crystal	system	functional	remark	segregation energy relative to a substitutional site in bulk NiSi2 (negative = favorable segregation) [eV]
Al in place of Si at the coincident-lattice interface between the Si-terminated (111) face of NiSi2 and the N-terminated (111) face of TiN	solute on the most open Si site, one per 0.88 nm², 7:12 cell match, 10.9° rotation, TiN strain -2.8% and -2.8%	DFT (r2SCAN)	not checked against measurements; an idealized interface, with no sites tried inside the TiN	0.48
W on a Ni site at the Σ5 (310)[001] symmetric tilt grain boundary of CaF2-type NiSi2	Ni substitutional site, 3.5 Å off the boundary plane, 1 solute/0.92 nm²	DFT (r2SCAN)	not checked against measurements	0.54